Simulation summary

Ti₂PtAl₃ in Cmmm by DFT-r2SCAN => calculated band gap 0.00 eV